Simulation summary

When Al2 Cd9 La1 [I4<sub>1</sub>/amd] is calculated with r2SCAN meta-GGA, the average volume per atom is 22 Å3/atom.
We ran r2SCAN meta-GGA on In3 Pt2 Sc3 [Cmcm] and found that its modulus of elasticity in shear is 26 GPa and its tensile modulus is 72 GPa.
We ran G0W0 from r2SCAN, with spin-orbit coupling where it matters, averaged at 300 K, over all directions on rock-salt scandium(III) nitride and found that its average hole effective mass (G0W0) is 0.551 m0.
We ran HSE06 hybrid DFT on Ca4 O5 Sr1 [I4/m] and found that its calculated VBM–CBM gap is 5.2 eV.
When Nb3 Ta5 [P4/mmm] is calculated with r2SCAN meta-GGA, the B<sub>0</sub> is 192 GPa.
We ran r2SCAN meta-GGA on Al2 Mg1 Si2 [P-3m1] and found that its current spin polarization (I<sub>maj</sub> − I<sub>min</sub>)/(I<sub>maj</sub> + I<sub>min</sub>) is 0.00 %, its ω<sub>p</sub>,min over all directions is 1.78 eV, its maximum directional plasma frequency ω<sub>p</sub>,max is 1.94 eV, its ρλ is 67.6 10⁻¹⁶ Ω m², its ρλ figure of merit along the optimum axis is 59.4 10⁻¹⁶ Ω m² and its resistivity times electron mean free path along the axis where the product is largest is 72.6 10⁻¹⁶ Ω m².
When HoNi5B2 [Immm] is calculated with phonons alone in r2SCAN, at 300 K, the electron λ<sub>mfp</sub> (300 K, r2SCAN) is 7.4 nm.
We ran r2SCANh on B6 Ca1 O18 Sn1 Sr6 [R-3] and found that its calculated minimum direct band gap is 5.82 eV, its calculated density is 4.30 g/cc and its decomposition energy ΔE<sub>d</sub> (compound minus competing phases) is -5 meV per atom.
We ran r2SCAN meta-GGA on Hg1 Mg4 S5 [R3m] and found that its calculated density is 3.26 g/cc, its decomposition energy ΔE<sub>d</sub> (compound minus competing phases) is 38 meV per atom and its cohesive energy (E<sub>coh</sub>) is 3.56 eV atom⁻¹.
When Cd1 Mg2 S1 Se2 [Cmc2<sub>1</sub>] is calculated with r2SCAN meta-GGA, the lattice contribution to the thermal conductivity at room temperature, maximized over direction (Boltzmann equation, r2SCAN functional) is 7.26 W/mK.
We ran r2SCAN meta-GGA on a (021)-oriented C1 Nb3 surface [Pmmn] and found that its surface formation energy is 2.5 J/m2.
When Be1 Sb2 Si1 [I-42d] is calculated with r2SCAN+rVV10, the net spin moment is 0.0 μ_B/atom.
We ran Boltzmann equation in PET-MAD, on a structure that the potential relaxed and DFT didn't on Al1 Lu3 O6 [R-3] (temperature: 300, grain: 20) and found that its κ<sub>l</sub>,avg (grain size 20 nm, 300 K, MLIP-BTE) is 2.76 W/mK.
We ran Boltzmann equation in r2SCAN on Cl1 Dy1 O3 Ti1 [C2/m] and found that its fractional contribution of intermode tunnelling to κ<sub>ph</sub> at room temperature from the phonon Boltzmann equation in r2SCAN is 9.96 %, its lattice thermal conductivity anisotropy ratio κ<sub>max</sub>/κ<sub>min</sub> at room temperature (BTE, r2SCAN) is 2.95, its κ<sub>lat</sub> along the lowest-conductivity axis (T = 300 K, BTE, r²SCAN) is 1.92 W/mK, its ⟨Γ/ω⟩ (phonon BTE, r2SCAN, 300 K) is 2.75 %, its mean κ<sub>lat</sub> at room temperature obtained by solving the phonon Boltzmann equation with r2SCAN force constants is 3.79 W/mK and its direction-averaged κ<sub>L</sub> (r2SCAN, 300 K, 20 nm grains) is 2.11 W/mK.
We ran r2SCAN+rVV10 on Ga1 Nd1 Te2 [R-3m] and found that its B<sub>0</sub> is 33 GPa.
When Cu2 S2 Si1 Te2 Zn1 [C2] (temperature: 300, mass of: Te, mass: 32.1) is calculated with Boltzmann equation in r2SCAN+rVV10, with Te's mass set to 32.1, the Tr(κ<sub>ph</sub>)/3 at room temperature from the phonon Boltzmann equation at the r2SCAN level, with one atomic species assigned a different mass is 7.05 W/mK, the phonon thermal conductivity κ<sub>ph</sub> in the highest-κ direction at room temperature, from the Boltzmann equation with r2SCAN and a modified mass for one element is 7.39 W/mK, the κ<sub>lat</sub> along the lowest-conductivity axis (T = 300 K, BTE, r²SCAN, mass of one atomic species changed) is 6.82 W/mK, the κ<sub>lat</sub> anisotropy ratio (max/min) at room temperature from the r2SCAN phonon BTE with mass substitution on a single element is 1.08, the κ<sub>lat</sub> (avg., isotopically pure, 300 K, r2SCAN-BTE, mass of one element modified) is 7.15 W/mK and the r²SCAN BTE mode-averaged phonon linewidth normalized by frequency at room temperature with mass substitution on one element is 2.45 %.